Simulation summary

Task: estimate the r2SCAN+rVV10 result for orthorhombic Cu4OSe [Cmc21].
Answer: average volume per atom 14.9 Å3/atom